formula, symmetry, system, method, remark, result
reaction HI* → H* + I* on Mo(110) precovered with 2.3 acac per nm², -, "1.75 nm² cell, acac: acetylacetonate", harmonic transition-state theory on rev-vdW-DF2, this method missed its lab check on clean surfaces' barriers; the layer has a lower arrangement that the search missed; any barrier to entering the layer is left out; the saddle is mainly another motion than the bond's breaking, "log10 of the reactive sticking coefficient at 300 °C, neglecting site blocking by the layer -1.8"
Ge, -, "(As_{Ge} + Vac_{Ge}) complex, spin state with total moment 0 μB for defect charge -1 and 1 μB for defect charge -2", HISS, "the spin is unsure; other motions may carry the capture; such barriers missed their lab check, and real ones can be far lower", hole capture barrier from Marcus theory (initial charge state -2) 0.48 eV
oxygen vacancy (V_O) in the vicinity of the SiO2/Si(110) interface, -, "distance to interface 2 = 2.6 Å, in a-SiO2, Si coordination number 2", TASK, one site in one model; one charge is only metastable; the carrier is trapped on other atoms nearby; its rebonding leaves an atom further out short of a bond; the same calculation in HSE06 missed its lab check, defect level (+2/+1) above E_V of silicon -0.06 eV; defect level (+1/0) above E_V of silicon -1.43 eV
"fluorinated α-Al2O3(0001), with 15.3 bridging F per nm², after adsorbing 4.4 HF per nm²", -, "reaction HF(g) → HF(surface, split or whole), 1.37 nm² cell", RPBE//r²SCAN+rVV10, "not checked against measurements; a rebuilt layer, which a real surface needn't reach", mean reaction energy between zero coverage and this coverage -0.54 eV; mean energy of reaction for raising the coverage from 2.9 per nm² to this value -0.60 eV
binding of neutral C6H13NO4 to [Hf(OH)4(H2O)2] in water yielding [Hf(C6H10NO4)(OH)(H2O)2] and 3 H2O, -, "ligand, in any protonation state: bicinate", r²SCAN-D4/SMD//B3LYP-D4 with no outer waters, "not checked against measurements, and ωB97M-V/SMD's mean absolute error on binding constants is 9.3 log units", log10 equilibrium constant (25 °C) 6.8
bare W(110) surface, -, "surface W atom (bonded to 10 W, and to O and C of the adsorbate; 0.1 Å above the adsorbate-free surface's top heavy atom; one of 2 alike) beside intact adsorbed tricarbonyl(1,3-cyclohexadiene)ruthenium, surface coverage 0.88 nm⁻²", r²SCAN on r²SCAN+rVV10 geometries, "partly dissociated, with a bond stretched by over 18%", Bader atomic charge q(W) in the electronic ground state 0.41 e; atoms-in-molecules (AIM) charge on W with the core vacancy present and its charge counted -0.15 e
the reaction cyclo[C(CH2CH3)(O)CHCCHCH]* → cyclo[C(CH2CH3)(O)CHCCCH]* + H* on Ir(100), -, -, rev-vdW-DF2, this method missed its lab check, activation barrier relative to the adsorbed reactant 0.49 eV
MoC, P-6m2, "Pt solute, chemical-potential range limited by precipitation of the pure elements or by vacancies forming spontaneously, without other compounds as competing phases", r2SCAN meta-GGA, this method missed its lab check, "activation energy for Mo-vacancy-mediated diffusion at equilibrium under Mo-rich conditions, referenced to the most stable site 8.52 eV; equilibrium activation energy Q for diffusion via Mo vacancies in the C-rich limit, measured from its lowest-energy site 8.10 eV"